First-principles data

rev-vdW-DF2 predicts that the decomposition of adsorbed WO(N(CH3)2) to adsorbed W(N(CH3)2) and adsorbed O on W(110) has a d(W–O) at the transition state for the bond being cleaved of 2.53 Å, a magnitude of the imaginary frequency at the transition state in the rigid-slab approximation of 253 cm^-1, a net Bader charge on the adsorbate in the activated complex of -1.26 e and a ZPE correction to the forward barrier of -0.03 eV.